DFT results

We ran r2SCAN meta-GGA on Cr3Si-type Mo<sub>3</sub>Al and found that its density of states within about 0.4 eV of the Fermi level is 0.418 states/eV per atom, its shear modulus (Hill average) is 129.1 GPa, its Young's modulus (Hill average) is 327.9 GPa, its elastic constant C11 is 453.5 GPa, its elastic constant C12 is 130.4 GPa and its elastic constant C44 is 111.0 GPa.
We ran r2SCAN meta-GGA on the Cu-Ni-Co compound CuNi<sub>2</sub>Co<sub>3</sub> in P4/mmm, no. 123 and found that its energy of formation is 0.03 eV/atom.
We ran HSEsol on the Mg-Cu-Sn compound MgCu<sub>4</sub>Sn in F-43m, no. 216 and found that its calculated band gap is 0.00 eV.
We ran DFT-LDA on ordered In<sub>0.75</sub>Al<sub>0.25</sub>Sb in P-43m, no. 215 (remark: doubtful: it includes the strain energy of another functional's geometry) and found that its energy of formation is -0.12 eV/atom.
When TiPdP (titanium palladium phosphide) in P-62m, no. 189 (using the ScPdP cell parameters) is calculated with vdW-DF2, the density of states within about 0.2 eV of the Fermi level is 1.128 states/eV per atom.
When the Ba-Sr-Ga compound Ba<sub>2</sub>SrGa<sub>3</sub> in P-1, no. 2 is calculated with r2SCAN+SOC, the energy of formation is -0.48 eV/atom.
When the Au-In-Bi compound AuInBi in P6<sub>3</sub>mc, no. 186 is calculated with r2SCAN meta-GGA, the density of states within about 0.2 eV of the Fermi level is 0.473 states/eV per atom.
We ran PET-MAD-S 1.6 (machine-learned potential) on LiZnN in F-43m and found that its mean lattice thermal conductivity at 300 K is 16.01 W/(m K) and its mean lattice thermal conductivity at 300 K with a single isotope of each element is 19.02 W/(m K).
We ran r2SCAN meta-GGA on BaSr<sub>2</sub>As<sub>2</sub> (barium strontium arsenide) in P-3m1, no. 164 (remark: doubtful: two programs disagree under PBEsol) and found that its hole mass (harmonic mean over directions) is 1.322 m_e.
We ran DFT (PBEsol) on InPd<sub>5</sub>As (indium palladium arsenide) in P4/mmm, no. 123 and found that its density of states within about 0.2 eV of the Fermi level is 0.151 states/eV per atom.
When CaAuAgSi<sub>2</sub> (calcium gold silver silicide) in F222, no. 22 is calculated with DFT (PBEsol), the density of states within about 0.4 eV of the Fermi level is 0.285 states/eV per atom and the highest zone-centre vibration of the computed cell is 456.4 cm⁻¹.
We ran r2SCAN meta-GGA on In<sub>2</sub>Ga<sub>2</sub>PAs<sub>3</sub> in Pmm2, no. 25 and found that its lowest optical phonon at the zone centre (negative if imaginary) is 53.68 cm⁻¹.
When BaScGeF in P4/nmm, no. 129 (using the BaAlGeF cell parameters) is calculated with DFT (PBEsol), the density of states within about 0.2 eV of the Fermi level is 0.485 states/eV per atom.
When ScNaS<sub>2</sub> (scandium sodium sulfide) in R-3m, no. 166 is calculated with r2SCAN+D3(BJ), the mean electronic relative permittivity is 4.910 and the long-wavelength refractive index (mean over directions) is 2.216.
When SrMg5P4 in P-3m1 is calculated with optB88-vdW, the lowest optical phonon at the zone centre (negative if imaginary) is 95.85 cm⁻¹.
We ran PET-OMAD-S (machine-learned potential) on PbSi<sub>5</sub> (lead silicide) in C2/m, no. 12 (under biaxial strain of +2.4% in the (001) plane) (remark: without LO-TO splitting) and found that its top optical phonon is 469 cm-1.
When the Ca-Zn compound CaZn<sub>2</sub> in Imma, no. 74 is calculated with DFT (PBEsol), the energy of formation is -0.28 eV/atom. As measured, it has a formation enthalpy of -22.5 kcal/mol (298 K).
When Be2CdZnTe2Se2 in Pmm2 is calculated with r2SCAN meta-GGA, the hole mass (harmonic mean over directions) is 0.290 m_e.
When FeCo2Pd in P4mm is calculated with r2SCAN meta-GGA (remark: doubtful: it relaxed to a cell whose proportions differ from the given one's by over 8%), the density of states within about 0.2 eV of the Fermi level is 0.734 states/eV per atom, the mean Fermi velocity is 3.429 10⁵ m/s, the spin polarisation near the Fermi level is -67.19 %, the shear modulus (Hill average) is 67.94 GPa, the Young's modulus (Hill average) is 182.2 GPa and the elastic constant C11 is 289.4 GPa.
We ran r2SCAN meta-GGA on ordered Zn<sub>0.75</sub>Cd<sub>0.25</sub>Sb<sub>2</sub> in P1, no. 1 and found that its volume is 32.3 Å³/atom.
When RhNi3 in I4/mmm (on the lattice of CoNi3) is calculated with DFT (PBEsol) (remark: without LO-TO splitting), the top optical phonon is 336 cm-1.
When HgSnSbBi in R3m, no. 160 is calculated with DFT (PBEsol), the volume is 36.4 Å³/atom.
When the Mg-Ti-Cu-In compound MgTiCuIn in P4mm, no. 99 is calculated with DFT (PBEsol), the elastic Debye temperature is 340.4 K.
We ran DFT (PBEsol) on SrZrP2O8 in C2/m and found that its lowest optical phonon at the zone centre (negative if imaginary) is -41.46 cm⁻¹, its mean electronic relative permittivity is 3.111 and its long-wavelength refractive index (mean over directions) is 1.764.